A Zn atom (neighbours O at 1.93, 1.99 and 2.00 Å; H at 1.66 Å; nearest metal Zn at 2.58 Å; 1.66 Å from the defect) at an O vacancy holding one H (charge -1; as H on metal; the missing O was bonded to 1 In, 1 Ga and 1 Zn; nearest metals In at 1.7 Å, Ga at 1.8 Å, Zn at 2.1 Å, Zn at 2.8 Å and Ga at 3.1 Å) in a-InGaZnO4 (cooling rate 3 K/ps) was studied in r2SCAN meta-GGA (remark: not checked against measurements; a learned potential made the glass; metals trap two of the electrons, and in HSE06 such forms are almost never as stable as charge +1; without the cell's charged background, about 0.2 eV higher per unit of positive charge; with the core hole its sign may differ), where its Zn 1s binding energy shift in the initial-state approximation, relative to the Zn mean in the pristine film equals 0.43 eV and its change in the atom's initial-state Zn 1s binding energy on introducing the defect equals 0.15 eV.